At the PBEsol level, tetragonal ordered AlAs0.75Sb0.25 (P-4m2, no. 115) shows an electron band mass of 0.20 m_e.
At the r2SCAN level, orthorhombic Cs3Rb3Zn2HgTe3 (Imm2, no. 44) (remark: doubtful) shows an electron band mass of 0.38 m_e.
At the r2SCAN level, InAlBP3 (Pmn21) shows an electron band mass of 0.37 m_e.
According to HISS+SOC, orthorhombic SrLaAgSeTe2 (Cmcm, no. 63) has an electron band mass of 0.54 m_e.
At the rVV10 level, trigonal MgThBr6 (P-31m, no. 162) shows an electron band mass of 3.88 m_e.
According to PBEsol, orthorhombic Cu2SiS2Se (Imm2, no. 44) (remark: doubtful: the gap is so narrow that the bands may be inverted) has an electron band mass of 0.30 m_e.
According to PBEsol, tetragonal MgGa2SnN4 (I-42m, no. 121) has an electron band mass of 0.13 m_e.
According to PBEsol, tetragonal Rb2AsCl5 (I4mm, no. 107) (remark: doubtful) has an electron band mass of 1.38 m_e.
According to HSE06, monoclinic CsK2TlCl4 (P2/m, no. 10) has an electron band mass of 0.69 m_e.
According to LDA, monoclinic ordered In0.5Ga0.5S0.5Te0.25Se0.25 (Pm, no. 6) has an electron band mass of 0.27 m_e.
At the r2SCAN+D3(BJ) level, ScPS2Se2 (C2) shows an electron band mass of 0.97 m_e.
At the LDA level, rhombohedral InScO3 (R3c, no. 161) shows an electron band mass of 0.39 m_e.
At the r2SCAN level, rhombohedral BaBi2B2O7 (R32, no. 155) shows an electron band mass of 0.60 m_e.
According to LDA, trigonal SrAg2Se2 (P-3m1, no. 164) has an electron band mass of 0.07 m_e.
At the LMBJ level, Al2SeS (Cm) (remark: doubtful) shows an electron band mass of 0.80 m_e.
According to PBEsol+U, triclinic Ca2Sb2O7 (calcium pyroantimonate) (P-1, no. 2) has an electron band mass of 0.39 m_e.
According to LDA, orthorhombic BaAl2S2Se2 (Cccm, no. 66) (remark: doubtful) has an electron band mass of 0.67 m_e.
According to HSE12s+SOC, Zr3Si4C7 (R3m) has an electron band mass of 0.57 m_e.
According to r2SCAN+SOC, tetragonal BeSiSb2 (I-42d, no. 122) has an electron band mass of 0.31 m_e.
At the PBEsol level, monoclinic Rb2AcYTe4 (P2/m, no. 10) (remark: doubtful) shows an electron band mass of 0.47 m_e.
At the PBEsol level, orthorhombic Sr2Y2AgAuSe2Te4 (Amm2, no. 38) shows an electron band mass of 0.73 m_e.
According to AM05, monoclinic AlScO3 (P2_1/m, no. 11) has an electron band mass of 2.64 m_e.
According to r2SCAN, monoclinic Li2AcBSe3S (Cm, no. 8) has an electron band mass of 0.42 m_e.
According to LDA, rhombohedral Au2TlBiCl6 (R-3, no. 148) has an electron band mass of 0.42 m_e.
According to r2SCAN+D3(BJ)-ATM, monoclinic ordered Mg0.5Cd0.5HOF (Pm, no. 6) has an electron band mass of 0.45 m_e.
At the PBEsol level, orthorhombic CsScTe2 (Ama2, no. 40) shows an electron band mass of 1.83 m_e.
At the r2SCAN+rVV10 level, orthorhombic CdSnO3 (cadmium metastannate) (Cmcm, no. 63) shows an electron band mass of 0.18 m_e.
At the mTASK level, orthorhombic SrTaNO2 (Ima2, no. 46) shows an electron band mass of 0.49 m_e.
At the AM05 level, triclinic Ca2Zr2PbGeO10 (P1, no. 1) shows an electron band mass of 0.78 m_e.
According to r2SCAN, monoclinic LiCdAlS3 (Cm, no. 8) has an electron band mass of 0.30 m_e.
According to PBEsol, Ga3PAsSb (Cm) has an electron band mass of 0.04 m_e.
At the HSE06 level, rhombohedral SrZnC2O6 (R-3, no. 148) shows an electron band mass of 0.88 m_e.